Task: estimate the HSE06 result for SrZrO₃ in R3m, No. 160.
Answer: computed minimum direct band gap 5.447 eV

Experiment gives La2O3 (C-form, Ia-3) an optical gap of 5.6 eV (film, onset of strong absorption, UV absorption edge).
Task: estimate the PBE0@PBE result for hexagonal La2O3 in P-3m1 (at 3 GPa).
Answer: computed minimum direct band gap 6.622 eV